Formula  Space group  Method  Result
TlCaVF<sub>6</sub>  Imma, orthorhombic  r2SCAN+U  m<sub>e</sub>* along c 33 m_e; electron effective mass along [100] 40 m_e
C<sub>13</sub>H<sub>13</sub>BrCuN<sub>2</sub>O<sub>2</sub>  P-1, triclinic  r2SCAN+rVV10  electron m* at 5° relative to the c axis 29 m_e
TlNBr  P21/c  r2SCAN+rVV10  electron m* at 12° relative to the c axis 0.85 m_e; electron m* (∥ b) 0.97 m_e; m<sub>e</sub>* at 12° from the (100) plane normal 2.9 m_e
RbCuInBr<sub>6</sub>  P1, triclinic  r2SCAN+rVV10  electron m* (∥ b) 7.3 m_e
Rb2ZrBr8  C2/m  r2SCAN+rVV10  electron effective mass along [100] 0.49 m_e
BiSCl  Pnma, orthorhombic  r2SCAN+rVV10  electron m* (∥ b) 0.30 m_e; electron effective mass along [100] 0.97 m_e; m<sub>e</sub>* along c 1.6 m_e
NaTlMoBr<sub>6</sub>  P-31c, trigonal  r2SCAN+U+rVV10  m<sub>n</sub>* parallel to the (001) plane 26 m_e; m<sub>e</sub>* along c 30 m_e
LaVN3  P1  r2SCAN  electron m* at 28° relative to [110] 1.3 m_e; electron m* at 8° relative to the c axis 1.9 m_e; electron m* at 24° relative to [1−10] 4.0 m_e
Na<sub>2</sub>LiTiCl<sub>6</sub>  P1, triclinic  r2SCAN+U  m<sub>e</sub>* at 12° from the (100) plane normal 9.0 m_e; electron m* at 24° relative to [11−1] 21 m_e; electron m* at 8° relative to the c axis 33 m_e
Cu2HgSiSe4  Pmn21  r2SCAN  m<sub>e</sub>* along c 0.087 m_e; electron effective mass along [100] 0.087 m_e; electron m* (∥ b) 0.11 m_e
WCl<sub>5</sub>  C2/m, monoclinic  r2SCAN+U+rVV10  m<sub>e</sub>* along c 3.3 m_e; conduction-band effective mass along the bc-plane normal 13 m_e; electron m* (∥ b) 14 m_e
C<sub>14</sub>H<sub>12</sub>N<sub>6</sub>O<sub>6</sub>Zn  P2<sub>1</sub>/c, monoclinic  r2SCAN+rVV10  electron m* (∥ b) 1.7 m_e; electron m* at 8° relative to [101] 9.6 m_e; electron m* at 19° relative to [10−1] 26 m_e
KFeS<sub>2</sub>  C2/c, monoclinic  r2SCAN  electron m* at 4° relative to the c axis 2.2 m_e; m<sub>e</sub>* at 4° from the (100) plane normal 10 m_e; electron m* (∥ b) 25 m_e
Ba<sub>5</sub>TeS<sub>4</sub>  C2/m, monoclinic  r2SCAN+rVV10  electron m* at 7° relative to [10−1] 0.45 m_e; conduction-band effective mass normal to that direction 0.43 m_e
InSnVF6  P1  r2SCAN+U+rVV10  m<sub>e</sub>* along c 8.7 m_e
NH<sub>4</sub>BePO<sub>4</sub>  Pna2<sub>1</sub>, orthorhombic  r2SCAN  m<sub>e</sub>* along c 0.54 m_e; electron m* (∥ b) 0.55 m_e; electron effective mass along [100] 0.56 m_e
LiTl<sub>2</sub>RhBr<sub>6</sub>  P-3m1, trigonal  r2SCAN+rVV10  m<sub>n</sub>* parallel to the (001) plane 0.74 m_e; m<sub>e</sub>* along c 7.1 m_e
Cu2ZrSe2S  C2/m  r2SCAN  electron m* (∥ b) 0.39 m_e; m<sub>e</sub>* at 20° from the (100) plane normal 1.1 m_e; electron m* at 20° relative to the c axis 2.9 m_e
CePrO2Te  I4mm  r2SCAN  m<sub>n</sub>* parallel to the (001) plane 1.6 m_e; m<sub>e</sub>* along c 6.9 m_e
CsTiF<sub>5</sub>  Immm, orthorhombic  r2SCAN  electron effective mass along [100] 1.8 m_e; electron m* (∥ b) 32 m_e
BiAuO<sub>2</sub>  P2<sub>1</sub>/m, monoclinic  r2SCAN  effective electron mass at 9° to the ab-plane normal 0.21 m_e; electron m* (∥ b) 0.45 m_e; electron m* at 9° relative to the a axis 0.69 m_e
Tl<sub>2</sub>Cu<sub>3</sub>FeTe<sub>4</sub>  C222, orthorhombic  r2SCAN+rVV10  electron m* (∥ b) 0.43 m_e; m<sub>e</sub>* along c 0.54 m_e; electron effective mass along [100] 0.92 m_e
LiY(BH<sub>4</sub>)<sub>4</sub>  P-42m, tetragonal  r2SCAN+rVV10  m<sub>n</sub>* parallel to the (001) plane 3.2 m_e; m<sub>e</sub>* along c 2.7 m_e
LiI<sub>2</sub>Br  P1, triclinic  r2SCAN+rVV10  effective electron mass at 10° to the ab-plane normal 1.3 m_e; electron m* at 10° relative to [1−10] 2.8 m_e; electron m* at 3° relative to [110] 21 m_e
(NH<sub>4</sub>)<sub>2</sub>C<sub>4</sub>O<sub>4</sub>  P2<sub>1</sub>/c, monoclinic  r2SCAN+rVV10  electron effective mass along [100] 2.2 m_e; electron m* (∥ b) 17 m_e
Lu<sub>4</sub>Al<sub>2</sub>O<sub>9</sub>  P2<sub>1</sub>/c, monoclinic  r2SCAN  m<sub>e</sub>* at 26° from the (100) plane normal 0.42 m_e; conduction-band effective mass normal to that direction 0.43 m_e
K<sub>4</sub>ScPu<sub>3</sub>O<sub>8</sub>  R-3m, rhombohedral  r2SCAN  m<sub>n</sub>* parallel to the (001) plane 0.92 m_e; m<sub>e</sub>* along c 1.5 m_e
CaPdScO<sub>4</sub>  C2/c, monoclinic  r2SCAN  m<sub>e</sub>* at 9° from the (100) plane normal 0.81 m_e; electron m* (∥ b) 1.7 m_e; electron m* at 9° relative to the c axis 3.6 m_e
Na<sub>2</sub>Nb<sub>2</sub>Se<sub>3</sub>S  P3m1, trigonal  r2SCAN  m<sub>n</sub>* parallel to the (001) plane 0.80 m_e; m<sub>e</sub>* along c 0.45 m_e
NaAgPuI<sub>6</sub>  P312, trigonal  r2SCAN+rVV10  m<sub>e</sub>* along c 3.4 m_e
YGe<sub>2</sub>NbO<sub>8</sub>  I-4m2, tetragonal  r2SCAN  m<sub>n</sub>* parallel to the (001) plane 2.4 m_e; m<sub>e</sub>* along c 5.1 m_e
MgFe<sub>2</sub>O<sub>5</sub>  Cmcm, orthorhombic  r2SCAN+U  m<sub>e</sub>* along c 1.0 m_e; electron m* (∥ b) 2.3 m_e; electron effective mass along [100] 9.4 m_e